DFT-r2SCAN predicts that Ca3AgSn3 (No. 12) has a plasma energy in r2SCAN of 2.53 eV, a resistivity at 300 K of a square wire 8 nm wide in r2SCAN of 40.1 μΩ cm, a phonon-limited resistivity at 77 K by Ziman's formula in r2SCAN of 7.22 μΩ cm, a Drude lifetime of the electrons at 300 K in r2SCAN of 19.8 fs, a rise of the phonon-limited resistivity with temperature at 300 K of 0.351 % per K and a ratio of the highest to the lowest resistivity by direction in r2SCAN of 5.33. the bands' velocities (r2SCAN, with PBEsol's spin-orbit correction) predicts that K3LiAu8 (No. 160) has a plasma energy in r2SCAN of 4.53 eV. DFT-r2SCAN gives Sc5Pd4Si6 (No. 71) a plasma energy in r2SCAN of 2.23 eV, a resistivity at 300 K of a square wire 8 nm wide in r2SCAN of 49.5 μΩ cm, a phonon-limited resistivity at 77 K by Ziman's formula in r2SCAN of 6.06 μΩ cm, a Drude lifetime of the electrons at 300 K of 18.58 fs, a rise of the phonon-limited resistivity with temperature at 300 K in r2SCAN of 0.389 % per K and a ratio of the highest to the lowest resistivity by direction in r2SCAN of 3.25. the bands' velocities (r2SCAN, with PBEsol's spin-orbit correction) gives Cu3Au-type HfRh3 a plasma energy in r2SCAN of 6.03 eV. the bands' velocities (r2SCAN, with PBEsol's spin-orbit correction) gives CaPt3B (No. 99) a plasma energy in r2SCAN of 4.41 eV. the bands' velocities (r2SCAN, with PBEsol's spin-orbit correction) gives CaAuIn2 (Cmcm) a plasma energy in r2SCAN of 4.34 eV. DFT-r2SCAN predicts that MoCoB (No. 62) has a plasma energy in r2SCAN of 1.91 eV, a resistivity at 300 K of a square wire 8 nm wide in r2SCAN of 55.9 μΩ cm, a phonon-limited resistivity at 77 K by Ziman's formula in r2SCAN of 3.16 μΩ cm, a Drude lifetime of the electrons at 300 K in r2SCAN of 33.2 fs, a rise of the phonon-limited resistivity with temperature at 300 K in r2SCAN of 0.427 % per K and a ratio of the highest to the lowest resistivity by direction in r2SCAN of 1.71. DFT-r2SCAN gives ScNi4Sn (No. 216) a plasma energy in r2SCAN of 2.97 eV, a resistivity at 300 K of a square wire 8 nm wide in r2SCAN of 64.4 μΩ cm, a phonon-limited resistivity at 77 K by Ziman's formula in r2SCAN of 8.99 μΩ cm, a Drude lifetime of the electrons at 300 K in r2SCAN of 10.8 fs, a rise of the phonon-limited resistivity with temperature at 300 K of 0.359 % per K and a ratio of the highest to the lowest resistivity by direction in r2SCAN of 1.00.